First-principles data

Formula, Method, Hf-F internuclear distance to the outgoing ligand in the undissociated reactant [angstrom], Total Mayer-Wiberg bond order to the leaving ligand, Inverse compliance constant of the breaking bond [N/m], Bader charge of the leaving ligand in the reactant [e], Electronic bond dissociation energy without fragment relaxation [kJ/mol]
the gas-phase reaction HfF(NMe2)3 → Hf(NMe2)3 + F, PBE0-D3(BJ), 1.934, 0.74, 345, -0.76, 682
gas-phase reaction HfF3(OH) → HfF2(OH) + F, PBE0-D3(BJ), 1.896, 0.82, 417, -0.71, 674